First-principles data

* NaZr2VF11 (C2/m), O_F center (site 4 of 5), substituted fraction x = 1/22: DFT-PBEsol substitution energy 1.15 eV
* Si (silicon) (Ia-3), Pb_Si center, substituted fraction x = 1/64: DFT (LDA) (remark: doubtful: it includes the strain energy of another functional's geometry) substitution energy 1.30 eV
* SnGe13 (P1), Sb_Ge center (site 12 of 13), substituted fraction x = 1/26: DFT-HSE06 (remark: doubtful: it includes the strain energy of another functional's geometry) substitution energy 0.97 eV
* In3Ga3PAs5 (Pm), Zn_In center (next to 2 As and 2 P), substituted fraction x = 1/6: DFT-HSE06 (remark: doubtful: it includes the strain energy of another functional's geometry) substitution energy 0.86 eV
* Bi2O2Te (bismuth oxytelluride) (I4/mmm), Ga_Bi center, substituted fraction x = 1/10: DFT-HSE06 substitution energy -0.21 eV
* MoRuCoAl9 (R3), Ni_Co center, substituted fraction x = 1/4: DFT-HSE06 (remark: doubtful: the cells may be in different spin or electronic states, so their differences needn't come from the stated change) substitution energy -1.06 eV
* 2H-molybdenum diselenide (P6_3/mmc), Ni_Mo center, substituted fraction x = 1/8: r2SCAN+D3(BJ) substitution energy 3.70 eV
* Ti2VIr2CoAl2 (P-4m2), Ge substituting for Al, 1 in 8: DFT-r2SCAN substitution energy 0.94 eV